Calculated properties

With AM05, we obtain for a GaAlAs2(010) slab (No. 8) (4.0 Å film) (remark: doubtful: it includes the strain energy of another functional's geometry) a surface formation energy of 0.56 J/m².
Calculations on the (11-20) facet of silver bismuth disulfide (AgBiS2) (No. 166) (8.3 Å film) with PBEsol+D3(BJ) (remark: doubtful: it includes the strain energy of another functional's geometry) yield a surface formation energy of 0.46 J/m².
Calculations on the (110) surface of chalcopyrite ZnSnP2 (I-42d) (6.0 Å film) with vdW-DF-cx yield a surface formation energy of 0.96 J/m².
With DFT-r2SCAN, we obtain for a TiHf2CN2(010) slab (No. 44) (6.8 Å film) a surface formation energy of 1.66 J/m².
Calculations on a wurtzite aluminium nitride(10-10) slab (No. 186) (5.4 Å film) with DFT (LDA) (remark: doubtful: it includes the strain energy of another functional's geometry) yield a surface formation energy of 2.22 J/m².
Calculations on a rutile-type calcium dibromide(001) slab (No. 136) (8.8 Å film) with MACE-MPA-0 (machine-learned potential) yield a surface formation energy of 0.29 J/m².
Calculations on a WTi(100) slab (No. 65) (6.3 Å film) with r2SCAN+SOC (remark: doubtful: it includes the strain energy of another functional's geometry) yield a surface formation energy of 2.91 J/m².
Calculations on a Mo6W(001) slab (No. 12) (10.4 Å film) with DFT-PBE yield a surface formation energy of 3.12 J/m².
With DFT (LDA), we obtain for a Cu3Au-type ZnPt3(111) slab (6.7 Å film) a surface formation energy of 1.92 J/m².
With DFT (LDA), we obtain for a pyrite-type palladium diselenide(100) slab (12.4 Å film) a surface formation energy of 0.45 J/m².
Calculations on an α-copper indium selenide(110) slab (6.1 Å film) with DFT (LDA) (remark: doubtful: it includes the strain energy of another functional's geometry) yield a surface formation energy of 0.49 J/m².
Calculations on the (100) surface of K2S3 (Cmc21) (3.7 Å film) with DFT-PBE yield a surface formation energy of 0.25 J/m².
With DFT-PBEsol, we obtain for an Al2RhRu(110) slab (No. 123) (10.5 Å film) a surface formation energy of 2.45 J/m².
Calculations on an IrNbSi(100) slab (No. 62) (6.4 Å film) with DFT-PBEsol yield a surface formation energy of 3.32 J/m².
With MACE-MPA-0 (machine-learned potential), we obtain for an orthorhombic NiTiSi(100) slab (No. 62) (12.3 Å film) a surface formation energy of 2.66 J/m².
With DFT (LDA), we obtain for a Ni2GeSi(001) slab (No. 11) (11.5 Å film) (remark: doubtful: it includes the strain energy of another functional's geometry) a surface formation energy of 1.74 J/m².